## wurtzite gallium mononitride [No. 186], Os$_\text{Ga}$ defect, charge +2, spin 1/2, about Cs symmetry, nucleus: Ga with 4 N at 1.91 to 2.05 Å, 3.21 Å from the atom with the most spin, mean of 2 alike
hybrid DFT (HSE06) results
remark: the isotropic part lacks core polarization
principal value of A(⁶⁹Ga) closest to zero: 35.7 MHz
⁶⁹Ga principal hyperfine coupling constant (second largest in magnitude): 36.3 MHz
⁶⁹Ga A-tensor eigenvalue of largest magnitude: 54.9 MHz

## β-gallium sesquioxide [No. 12], Ti$_\text{Ga}$ defect, charge 0, spin 1/2, on the Ga site with 6 O at a mean 2.00 Å, about Cs symmetry, nucleus: Ga with 4 O at 1.83 to 1.87 Å, 3.32 Å from the atom with the most spin
hybrid DFT (HSE06) results
remark: the isotropic part lacks core polarization
principal value of A(⁶⁹Ga) closest to zero: 3.65 MHz
⁶⁹Ga principal hyperfine coupling constant (second largest in magnitude): 3.78 MHz
⁶⁹Ga A-tensor eigenvalue of largest magnitude: 5.46 MHz